one W atom on suspended single-layer 1H-MoS2 with a vacancy cluster of one Mo plus its six nearest-neighbour S atoms
functional: RPBE on r2SCAN+rVV10 geometries
remark: not checked against measurements; the empty opening is metastable; assumes that the spin changes freely; leaving the opening costs more; a lower state that displaces an atom of the sheet isn't counted
barrier to pass through the sheet from its deepest site: 0.73 eV

lone rhodium (Rh) atom on free-standing monolayer hexagonal BN with a single B vacancy whose 3 surrounding atoms are O-substituted
functional: HSE06+rVV10 on r2SCAN+rVV10 geometries
remark: not checked against measurements
barrier to pass through the sheet from its deepest site: 1.96 eV